DFT results

Q: What does r²SCAN molecular dynamics give for the recoil ejection of Mg from the surface of initially bare MgO(100), with O replaced by 2 F at 5.7 per nm² (outward normal kick of 13.44 eV, Mg site with 1 Mg-O and 4 Mg-F bonds to the surface, 0.16 Å down from the uppermost atom, 1.41 nm² surface cell at 0 K, one trajectory)?
A: The maximum restoring force on the Mg atom is 5.42 eV/Å, the height gained by the magnesium atom at the force maximum is 1.34 Å, the ejection angle from the surface normal as the Mg clears the surface is 8 degrees, the tangential kinetic energy of the magnesium atom as it breaks free of the surface is 0.02 eV, the instantaneous kinetic energy of the substrate atoms as the Mg breaks clear is 1.13 eV and the maximum substrate atom displacement at the moment of Mg escape is 0.67 Å.